First-principles data

formula; symmetry; system; method; remark; result
H-passivated Si(100)-2×1 with each dimer atom bonded to one H; -; "reaction Hacac → C5H8O2* (in which the surface's Si-Si bond parts; Hacac = acetylacetone (enol)), simulation cell cross-section 1.18 nm²"; HSE06-D3(BJ)//r2SCAN+rVV10; r2SCAN+rVV10 missed its lab check on barriers; "surface reaction barrier starting from the adsorbed state 1.47 eV; transition-state energy relative to the separated reactants 1.04 eV"
CH2C(C)CH2* → CH2C(C)CH* + H* on the Al-terminated RuAl(100) surface; -; -; harmonic transition-state theory on RPBE//rev-vdW-DF2; -; "log10 of the forward rate constant in s⁻¹ at 200 °C -6.2; log10 of the forward rate constant in s⁻¹ at 300 °C -2.8; log10 of the forward rate constant in s⁻¹ at 400 °C -0.4; log10(k_rev/s⁻¹) at 300 °C, per site at unit coverages 9.5"
gaseous ZrEt(NMe2)3; -; -; PBE0-D3(BJ); -; "Zr-C bond length (central atom to ligand) 2.265 Å; Zr-N bond length (central atom to ligand) 2.036 Å; IAO charge on the central Zr 1.35 e; net atomic charge of the central zirconium atom by Bader partitioning 2.32 e"
a free-standing (011) film of 7 cation layers cut from polar orthorhombic (Pca21) Hf0.5Zr0.5O2; -; polar axis c, Hf and Zr in alternate planes, bare; r2SCAN+rVV10; "not checked against measurements; it may have no barrier to the lower form; only metastable"; avg. bond length (cation layer no. 7 from the +P surface) 2.083 Å
the reaction Cu(hfac)(cod)* + H* → Cu(cod)* + Hhfac* on Al-terminated θ-CuAl2(001); -; Hhfac: hexafluoroacetylacetone (enol), cod: 1,5-cyclooctadiene, hfac: hexafluoroacetylacetonate; harmonic transition-state theory on r2SCAN+rVV10//rev-vdW-DF2; "the same calculation in rev-vdW-DF2 missed its lab check on barriers; the barrier may be far too high, as the path may not begin at the reactant's lowest pose; only an estimate, as no saddle converged"; log10(k_rev/s⁻¹) at 300 °C, per site at unit coverages 0.9
[Y(OH)3(H2O)4] in water; -; capped octahedral, singlet; ωB97M-V/SMD//B3LYP-D4 with 12 explicit outer waters; -; average total IAO charge on the outer-sphere water molecules -0.20 e
trigonal lithium niobate; -; zinc replacing lithium; HSE06 hybrid DFT; -; "r_min(Zn–O), charge state q = +1 2.02 Å; off-centre displacement of the Zn atom at charge +1 0.04 Å; r_min(Zn–O), charge state q = 0 2.02 Å; off-centre displacement of the Zn atom at charge 0 0.04 Å"
interstitial C at the Σ5 (310)[001] symmetric tilt grain boundary in L12 Al3Sc; -; most stable interstitial site, one solute atom per 1.06 nm²; r2SCAN meta-GGA; not checked against measurements; ΔE for moving the solute from an interstitial site in bulk Al3Sc to the segregation site (negative = downhill) -0.86 eV
short-circuited Pt(111)/wurtzite Al0.67Sc0.33N(0001)/Pt(111) capacitor; -; 8 cation planes thick, ordered alloy with zigzag chains of the rarer cation, at -2% biaxial strain, fcc Pt strained to fit the film, abrupt single-domain model; spin-polarized r2SCAN+rVV10 on geometries relaxed without spin; "the same calculation in r2SCAN+rVV10 missed its lab check; includes any change in the interface's bonding"; change in the interfacial barrier E_C − E_F on ferroelectric switching (P away from minus toward the electrode) -0.41 eV
orthorhombic Zn2Sr; Imma, orthorhombic; r2SCAN-relaxed structure, a < c < b; PBEsol + Boltzmann transport with a constant mean free path; "the same calculation in r2SCAN missed its lab check; a component's sign depends on the scattering that is assumed"; "ordinary low-field Hall coefficient R_H for B ∥ a at 295 K (negative for electrons) -2.44 ×10⁻¹⁰ m³/C; ordinary Hall effect (OHE) coefficient in a weak b-axis magnetic field at 295 K (negative for electrons) 0.212 ×10⁻¹⁰ m³/C; weak-field ordinary Hall constant at 295 K for a c-axis field (positive if hole-like) 2.30 ×10⁻¹⁰ m³/C; ordinary Hall coefficient R_0 in the weak-field limit at 295 K, averaged over directions (negative for electron-like carriers) 0.024 ×10⁻¹⁰ m³/C"
Si dangling bond (backed by one Ge, one O and one Si) near the interface of HfO2/SiO2 on Si0.75Ge0.25(001) strained to Si; -; 0.6 Å into the Si0.75Ge0.25 from interface 1, the upper (001) face of Si0.75Ge0.25 against SiO2, total charge 0, reaction: Si• + HCl → Si-Cl + H; HSE06 hybrid DFT; "one path at one site in one model; the released atom ends up bonded, not free; an end point may not be fully relaxed; not checked against measurements"; reaction energy for infinitely separated reactants and products 0.79 eV
gas-phase dissociative ionization e⁻ + n-C4F9 → n-C3F7⁺ + CF2 + 2 e⁻; -; parent molecule: nonafluorobutyl radical; r2SCAN-D4//ωB97X-D3(BJ); not checked against measurements; 0 K thermochemical threshold energy 11.54 eV
hexagonal Ru (ruthenium); P63/mmc, hexagonal; (0001) cleavage through a layer of interstitial C, Γ_C = 3.95 nm⁻² (1 per 4 primitive 2D cells), cell charge q = 0, cut between atomic planes spaced by 2.13 Å, post-cleavage state with C on the geometry-optimized surface; r2SCAN meta-GGA; -; WF (of the face with C) 5.48 eV
clean m-HfO2(-111) surface with an adsorbed Pd_5 cluster; -; adsorption only, no surface reaction; rev-vdW-DF2; the same calculation in r2SCAN+rVV10 missed its lab check; energy of the heaped or upright form less the flat-lying form -0.76 eV
gaseous Ru(iPrCp)2; -; name: bis(isopropylcyclopentadienyl)ruthenium; ωB97X-D3(BJ); -; "ruthenium–carbon distance (centre to ligand) 2.166 Å; iPrCp-Ru-iPrCp angle 180 degrees"
the gas-phase dissociative electron attachment e⁻ + SiF3I → SiF3⁻ + I; -; -; B2GP-PLYP-D3(BJ)//ωB97X-D3(BJ); not checked against measurements; 0 K thermochemical threshold energy 1.03 eV